Simulation summary

Formula & Symmetry & Theory & Result \\
\hline
CsAuS & Cmcm & r2SCAN+rVV10 & magnitude of the Au quadrupole coupling constant 743 MHz; highest Au NQR frequency 372 MHz \\
zinc iodate & P2$_1$, no. 4 & r2SCAN & effective mass of the electron polaron 2.5 m0 \\